Computed values

Mg2Al2Te2Se3 [P-3m1], holes; HSE06+SOC; highest power factor over relaxation time (600 K): 18 ×10¹⁰ W/(m K² s)
BaPdSb [P-6m2]; r²SCAN+rVV10; daylight through a 10 nm film: 42 %
Cs₈Br₄Cl₃ [C2/m]; r²SCAN+rVV10; nearest neighbours (Cs–Cl): 3.49 Å; nearest neighbours (Cs–Br): 3.55 Å
Ba₃(BO₃)As [P6₃/mmc], barium-site lanthanum, 2b position, fractional coordinates 0, 0, 0.25, optimal growth conditions for forming the defect; r²SCAN with HSE06 band edges (remark: further charges may be stable); formation energy with Fermi level at valence band top (charge +1): -0.94 eV; formation energy with Fermi level at valence band top (charge 0): 1.29 eV
Ta₃Co [Pm-3n]; r²SCAN; Neel temperature: 50 K; mean field temperature: 73 K; Curie Weiss temperature: -31 K; magnon bandwidth: 92 meV
Mg₄TiN₄ [P-1], magnesium-site chromium, Wyckoff site 2i, x = 0.25, y = 0.74, z = 0.5; r²SCAN with HSE06 band edges; zero phonon line (hole capture at charge +1): 1.41 eV; relaxation energy (hole capture at charge +1): 0.64 eV; mean phonon energy (hole capture at charge +1): 64 meV; lower bound on the Huang Rhys factor (hole capture at charge +1): 10.0; classical barrier to nonradiative capture (hole capture at charge +1): 0.23 eV; emission peak if radiative (hole capture at charge +1): 0.77 eV
M-YTaO₄ [C2/c], tantalum interstitial; r²SCAN with HSE06 band edges (remark: further charges may be stable); transition level above valence band (+3/+1): 3.67 eV; transition level below conduction band (+3/+1): 2.04 eV
C₂₀H₁₄MnO₁₀ [P-1]; r²SCAN+rVV10 shifted to the HSE06 gap; onset of direct absorption at 10 per μm: 4.46 eV